Simulation summary

At the r2SCAN meta-GGA level, NiGeSe in #14 shows a shear modulus of 61.9 GPa, a Young's modulus of 156 GPa, a Poisson ratio of 0.26, a density of 6.98 g/cm³, a hydrostatic bulk modulus of 109 GPa and a universal anisotropy index of 0.79.
According to r2SCAN meta-GGA, Sc₄MoSi₃ in #140 has a bulk modulus of 116 GPa.
According to r2SCAN meta-GGA, Nb₂NiP in #11 has an interband ε2 (0.5 eV) of 45, an interband ε2 (0.75 eV) of 33, an interband ε2 (1 eV) of 32, an interband ε2 (1.25 eV) of 31, an interband ε2 (1.5 eV) of 30 and an interband ε2 (2 eV) of 23.
According to r2SCAN meta-GGA, Ca₂Au₂Sn in #127 has a permittivity at 633 nm (ε1) of -6.1 and a permittivity at 633 nm (ε2) of 16.
According to r2SCAN meta-GGA, Sr3Ac2N4 in C2/m has a nearest neighbours (Ac–N) of 2.44 Å and a nearest neighbours (Sr–N) of 2.63 Å.
At the r2SCAN meta-GGA level, SrPtP in #198 (remark: metallic, and in good metals electrons carry most of the heat) shows a bulk over shear modulus of 2.74, a longitudinal sound speed of 4.20 km/s, a transverse sound speed of 2.08 km/s, a mean sound speed of 2.34 km/s, a Debye temperature of 249 K and a minimum lattice thermal conductivity of 0.60 W/(m K).
At the HSE06 hybrid DFT level, Ba₂Mg₂Sb₃ in #12 shows a theoretical band gap of 0.7 eV.
At the r2SCAN shifted to the HSE06 gap level, LaAlO3 in P-1 shows a refractive index at 589 nm (at 41° from a) of 1.85, a refractive index at 589 nm (at 38° from b) of 1.87 and a refractive index at 589 nm (at 45° from c) of 1.89.
At the r2SCAN+rVV10 level, HgH₂SeBr₂ in #36 shows a field gradient Vzz (Br) of -20.2 ×10²¹ V/m², a field gradient's asymmetry (Br) of 0.71, a quadrupole coupling size (Br) of 151 MHz and a highest NQR line (Br) of 81.6 MHz.
According to r2SCAN+rVV10, BaTcO₄I in #12 has a nearest neighbours (Tc–O) of 1.70 Å, a nearest neighbours (Ba–O) of 2.68 Å and a nearest neighbours (Ba–I) of 3.44 Å.
According to r2SCAN+rVV10, KTlPaI6 in P-31c has a field gradient Vzz (I) of 14.8 ×10²¹ V/m², a field gradient's asymmetry (I) of 0.57, a quadrupole coupling size (I) of 246 MHz and a highest NQR line (I) of 69.7 MHz.
According to r2SCAN meta-GGA, Zr₆IrPt in #139 has a bulk modulus of 126 GPa.
Measurements on BaCuO2 (Im-3m) find a bulk modulus of 114 GPa. At the r2SCAN meta-GGA level, BaCuO₂ in #63 shows a bulk modulus of 80 GPa.
According to r2SCAN meta-GGA, Sc₆CoRh₂ in #69 has a states at the Fermi level per eV per atom of its element (Sc 3d) of 0.75, a states at the Fermi level per eV per atom of its element (Co 3d) of 0.10 and a states at the Fermi level per eV per atom of its element (Rh 4d) of 0.14.
According to r2SCAN+rVV10, SnAs₃Te₆ in #11 has an energy of formation of 0.0 eV/atom.
According to r2SCAN meta-GGA, Sr2Zn3 in Cmce has a mean Bader basin volume (Sr) of 22.3 Å³ and a mean Bader basin volume (Zn) of 28.3 Å³.
At the r2SCAN+rVV10 level, CsZnCrSe3 in P21/m shows an electron mass (along [101]) of 0.43 m_e, an electron mass (along b) of 1.2 m_e and an electron mass (at 5° from [10−1]) of 2.2 m_e.
According to r2SCAN meta-GGA, V₂CuAu in #99 has a unscreened plasma energy of free electrons of 1.58 eV, a least unscreened plasma energy over polarisations of 1.33 eV, a lowest plasmon of 12.48 eV, a sunlight absorbed by an opaque piece of 42 %, a daylight through a 10 nm film of 14 % and a width of hyperbolic range of 0.00 eV.
According to r2SCAN+U+rVV10, Rb₂MgVBr₆ in #166 has a theoretical band gap of 2.8 eV.
According to r2SCAN+rVV10, C2H9N4NaO3S in P-1 has a bulk modulus of 22 GPa.
According to r2SCAN meta-GGA, Sr₂CoAuN in #123 has a mean Bader charge (Sr) of 1.36 e, a mean Bader charge (Co) of 0.11 e, a mean Bader charge (Au) of -1.29 e and a mean Bader charge (N) of -1.55 e.
According to r2SCAN+rVV10, CsNpSiS₄ in #2 has a net moment of 0.0 μB/atom.
According to r2SCAN+rVV10, TlGdSe2 in R-3m has a field gradient Vzz (Se) of 2.63 ×10²¹ V/m² and a field gradient's asymmetry (Se) of 0.01.
At the r2SCAN meta-GGA level, ordered Hf₂In₀.₅Al₀.₅ in #12 shows a states at Fermi level with spin-orbit coupling of 0.47 per eV per atom.